## CuFeSi4 [R-3m]
PET-OMat-S (machine-learned potential) results
remark: without LO-TO splitting
maximum zone-center phonon frequency (no LO-TO splitting): 373 1/cm

## Cr2ThSi2 [I4/mmm]
PET-OMat-S (machine-learned potential) results
remark: without LO-TO splitting
maximum zone-center phonon frequency (no LO-TO splitting): 373 1/cm